Simulation summary

## LiTiPtAl (space group #216)
mBJ results
remark: doubtful
orientationally averaged effective hole mass (harmonic average): 1.160 m_e

## CdHfO3 (space group Cmcm)
PBEsol results
V/N: 12.1 Å3/atom